{"formula": "hexagonal InGaO3", "sg": "P63/mmc", "case": "interstitial O", "xc": "r2SCAN with HSE06 band edges", "(+1/+2) charge transition level above the VBM [eV]": 0.45, "(+1/+2) charge transition level below the CBM [eV]": 2.83, "(0/+1) charge transition level above the VBM [eV]": 1.13, "donor ionization energy (0/+1) [eV]": 2.14, "(-2/0) charge transition level above the VBM [eV]": 2.65, "(-2/0) charge transition level below the CBM [eV]": 0.63}
{"formula": "zinc-blende InP", "sg": "F-43m", "case": "O on P's site next to a vacancy of In", "xc": "HSE06", "remark": "O_P–v_In(+2) can rearrange into a lower defect; O_P–v_In can rearrange into a lower defect; the host may rearrange around O_P–v_In(+2); shallow levels aren't counted", "maximum stable defect charge q [e]": 2}
{"formula": "copper niobium oxide CuNbO3", "sg": "C2/m", "case": "(110) surface, outermost layer O, subsurface O and NbO, from the bulk band edges", "xc": "HSE06", "electron affinity (EA) [eV]": 4.83}
{"formula": "rock-salt scandium monoantimonide", "case": "(100) surface, outermost layer ScSb, subsurface ScSb", "xc": "r2SCAN+rVV10", "surface formation energy [J m-2]": 0.75}